DFT-r2SCAN gives the (100) surface of PdPtGe (space group I-4m2) (9.9 Å film) a surface energy σ of 1.29 J/m2.

r2SCAN+D3(BJ) gives HfSSe9Sn4 (space group Cm, No. 8) a hole conductivity effective mass (directional harmonic mean) of 0.369 m₀.

SCAN+rVV10 predicts that InTa3 (space group P4/mmm, No. 123) has an electronic density of states near the Fermi level (within about 0.4 eV) of 0.561 states/eV per atom.

MACE-MPA-0 (machine-learned potential) gives Cu_{i}⁰ in GeLi2MgTe4 (space group I-4, No. 82) (32-atom supercell, elemental reference states) a ΔE_f of 0.26 eV.

DFT (LDA) predicts that BaO8TiV2 (space group C2/m, No. 12) has a theoretical energy gap of 2.32 eV.

HSE12s predicts that Co10InRh3Ni2 (space group Pm) (remark: doubtful: it includes the strain energy of another functional's geometry) has an enthalpy of mixing ΔH_mix from the R3m end members Co5In2Ni and Co5Rh2Ni of -98.71 meV atom⁻¹.

HISS predicts that a (11-20) film of KZnP (about 10 Å thick (on the ordered crystal's own axes), with Cs for the outermost K) has an electron affinity of 1.54 eV.

DFT-PBEsol gives CoPtSi2 (space group P2_1, No. 4) an electronic density of states near the Fermi level (within about 0.2 eV) of 0.405 states/eV per atom.

r2SCAN+rVV10 predicts that Bi_{Sn} in PbS3Sn (space group Pnma, No. 62) (1 of 8 replaced) (remark: doubtful) has a net spin magnetization integrated over the cell of 0.923 Bohr magnetons.

BEEF-vdW predicts that a (010)-oriented CdO2Zn surface (space group Cmc2_1, No. 36) (12.6 Å slab) (remark: doubtful: it includes the strain energy of another functional's geometry) has a surface energy σ of 1.06 J/m2.

DFT-r2SCAN gives Pb substituting for Mg (next to 4 Hf and 8 In) in Mg3HfIn4 (space group C2/m) (1 in 12) a substitution energy E_sub of 0.66 eV.

DFT-r2SCAN gives Si_{B} (site 2 of 2) in β-B4CuO7 (1 of 16 replaced) a cell length a of 10.94 Å, a lattice constant b of 6.546 Å, a c of 5.161 Å, an average distance from the impurity site to the 4 nearest atoms of 1.606 Å and a relative change in mean atomic volume of 3.456 %.